DFT results

Within DFT (r2SCAN), the (101) surface of Ti4CO in I41md is found to have a specific surface energy of 2.1 J/m^2.

Zr5Al2C3(10-11) in R-3m was studied in DFT (r2SCAN), where its specific surface energy equals 2.0 J/m^2.

Within r2SCAN+rVV10, Cd2SiS4(112) in I-4 is found to have a specific surface energy of 0.7 J/m^2.

ZnBeSi2N4(110) in Pc was studied in DFT (r2SCAN) (remark: may be polar), where its specific surface energy equals 2.2 J/m^2.

Pd7InAs2(118) in I4/mmm was studied in r2SCAN+rVV10, where its specific surface energy equals 1.4 J/m^2.

Within r2SCAN+rVV10, Ni3Si(211) in Pm-3m (no spin) is found to have a specific surface energy of 2.8 J/m^2.

Ca3Au2Ge3(010) in Cmcm was studied in DFT (r2SCAN), where its specific surface energy equals 0.8 J/m^2.

WCl4(110) in C2/m was studied in r2SCAN+rVV10, where its specific surface energy equals 0.3 J/m^2.

Within r2SCAN+U, LiNbO3-type NiTiO3(01-15) (remark: may be polar) is found to have a specific surface energy of 1.7 J/m^2.

Within DFT (r2SCAN), ScReAl(010) in Imma is found to have a specific surface energy of 2.1 J/m^2.

α-Ge3N4(10-10) was studied in DFT (r2SCAN), where its specific surface energy equals 2.3 J/m^2.

The (21-30) surface of Hf2MoAl3 in P63/mmc was studied in DFT (r2SCAN), where its specific surface energy equals 1.9 J/m^2.